Computed values

Tb2Ni2Al in No. 65 (elements: metals) was studied in DFT (r2SCAN), where its minimum swap energy ΔE_swap over pairs of unlike atoms equals 1.37 eV.
Within an optimally tuned hybrid with spin-orbit coupling, Mg2AuInTe4 in No. 121 is found to have a calculated electronic band gap of 1.6 eV.
Within r²SCAN+rVV10, Cu2BeGeTe4 in I-4 is found to have a shear modulus μ of 31 GPa and a Young's modulus of 80 GPa.
Within RPBE, the (100) surface of rock-salt HfN in Fm-3m is found to have an adsorption energy of atomic hydrogen at the GGA-RPBE level of -0.41 eV.